First-principles data

Si-site Co in 3C-SiC (F4̄3m) (3C polytype, charge 0, spin 1/2, about Cs symmetry, nucleus: Si with 4 C at 1.88 to 1.90 Å, 3.08 Å from the atom with the most spin, mean of 2 alike, the lower in isotropic coupling's size of 2 such) was studied in PBEsol on HSE06 geometries (remark: another electronic state than HSE06's), where its net spin within the atom's Voronoi cell equals 0.004 electrons.

Within r2SCAN on HSE06 geometries, Ti-site Cr in rutile TiO₂ (charge 0, spin 1, about C2 symmetry, nucleus: Ti with 6 O at 1.92 to 2.05 Å, 3.52 Å from the atom with the most spin, mean of 4 alike) is found to have a net spin within the atom's Voronoi cell of 0.012 electrons.

Within PBEsol on HSE06 geometries, Ga on Si's site next to interstitial Cr in diamond cubic Si (Fd-3m) (charge +1, spin 2, about Cs symmetry, nucleus: Si with 4 Si at 2.33 to 2.36 Å, 4.85 Å from the atom with the most spin, mean of 2 alike) is found to have a net spin within the atom's Voronoi cell of 0.023 electrons.

Ba on Hf's site next to Ta on Hf's site in monoclinic HfO2 (P21/c) (charge 0, spin 1/2, about C1 symmetry, nucleus: Hf with 7 O at 2.03 to 2.23 Å, 2.16 Å from the atom with the most spin) was studied in HSE (remark: this charge is never the stable one), where its net spin within the atom's Voronoi cell equals -0.007 electrons, its site-projected net spin of p character (PAW sphere) equals -0.001 electrons and its Nd↑ − Nd↓ in the atom's PAW sphere equals -0.006 electrons.

The Ga-La pair (Ga_Al–La_Al) in corundum (Al₂O₃) (charge -1, spin 1/2, about C1 symmetry, nucleus: La with 10 O at 2.13 to 3.04 Å, part of the defect, 3.31 Å from the atom with the most spin) was studied in DD-PBE0 on HSE06 geometries (remark: this charge is never the stable one), where its net spin within the atom's Voronoi cell equals 0.001 electrons.

Within HSE, Fe on Si's site in zinc-blende SiGe (F-43m) (an ordered alloy, charge 0, spin 2, about C3v symmetry, nucleus: Ge with 3 Si at 2.39 to 2.40 Å and 1 Fe at 2.47 Å, 2.47 Å from the atom with the most spin) is found to have a net spin within the atom's Voronoi cell of -0.064 electrons, a net s-electron spin within the atom's projector augmented-wave sphere of -0.002 electrons, a site-projected net spin of p character (PAW sphere) of -0.063 electrons and a Nd↑ − Nd↓ in the atom's PAW sphere of 0.005 electrons.

The N-Y pair (N_O–Y_La) in A-type La₂O₃ (charge 0, spin 1/2, on the O site with 6 La at a mean 2.73 Å, about Cs symmetry, nucleus: La with 6 O at 2.36 to 2.72 Å and 1 N at 2.71 Å, 2.71 Å from the atom with the most spin, mean of 2 alike) was studied in HSE, where its net spin within the atom's Voronoi cell equals 0.011 electrons, its net s-electron spin within the atom's projector augmented-wave sphere equals 0.001 electrons, its site-projected net spin of p character (PAW sphere) equals 0.005 electrons, its Nd↑ − Nd↓ in the atom's PAW sphere equals 0.001 electrons and its Nf↑ − Nf↓ in the atom's PAW sphere equals 0.002 electrons.

The Al-N pair (Al_Sn–N_O) in rutile SnO₂ (P4₂/mnm) (charge -1, spin 1/2, about C2v symmetry, nucleus: Sn with 6 O at 2.04 to 2.07 Å, 4.78 Å from the atom with the most spin) was studied in HSE, where its net spin within the atom's Voronoi cell equals -0.001 electrons and its net s-electron spin within the atom's projector augmented-wave sphere equals -0.001 electrons.

A substitutional Ru atom in Ge (at the measured lattice, charge -1, spin 1/2, about C3v symmetry, nucleus: Ge with 4 Ge at 2.44 to 2.45 Å, 6.1 Å from the atom with the most spin, mean of 3 alike) was studied in r2SCAN on HSE06 geometries (remark: sensitive to the k-mesh), where its net spin within the atom's Voronoi cell equals 0.016 electrons.

The vacancy-vacancy pair (V_O–V_Y) in cubic Y₂O₃ (charge 0, spin 1/2, on the Y site with 6 O at a mean 2.28 Å, about C1 symmetry, nucleus: Y with 6 O at 2.19 to 2.32 Å, 2.28 Å from the atom with the most spin) was studied in PBEsol on HSE06 geometries (remark: this charge is never the stable one), where its net spin within the atom's Voronoi cell equals -0.011 electrons.

Within DD-PBE0 on HSE06 geometries, the Ti-Y pair (Ti_Hf–Y_Hf) in ordered Hf₀.₅Zr₀.₅O₂ (Pc) (polar orthorhombic phase, Hf and Zr in alternate (001) planes, charge 0, spin 1/2, about C1 symmetry, nucleus: Zr with 7 O at 2.03 to 2.29 Å, 2.27 Å from the atom with the most spin) (remark: a lower, rearranged state exists) is found to have a net spin within the atom's Voronoi cell of -0.005 electrons.

Within r2SCAN on HSE06 geometries, Zr-site Mn in monoclinic ZrO₂ (charge -1, spin 2, about C1 symmetry, nucleus: Mn with 6 O at 1.89 to 2.28 Å, part of the defect and with the most spin) is found to have a net spin within the atom's Voronoi cell of 3.792 electrons.